[PBEsol] isolated palladium adatom at an A step on Pd(111): distance to the nearest Pd atom at the step's foot = 2.59 Å, Bader charge at the step's foot = 0.01 e, absolute Hirshfeld spin magnetic moment at the base of the step = 0.00 μ_B